- rearranged form of fluorinated wurtzite ZnO(10-10), with F, recoil ejection of O from the surface, 1.34 nm² slab at 0 K, O launched at 7.284 eV along the outward normal from 1.73 Å below the top atom, 3 bonds to substrate Zn, single run: r2SCAN molecular dynamics sphere-integrated magnetic moment on the O after 91 fs 1.57 μB
- fluorinated bixbyite Y2O3(111), with 9.3 F per nm², recoil ejection of O from the surface, 1.94 nm² slab at 0 K, O launched at 10.97 eV along the outward normal from 0.35 Å below the top atom, 3 bonds to substrate Y, single run: r2SCAN molecular dynamics sphere-integrated magnetic moment on the O after 50.41 fs 1.08 μB, sphere-integrated magnetic moment on the O after 62.06 fs 1.13 μB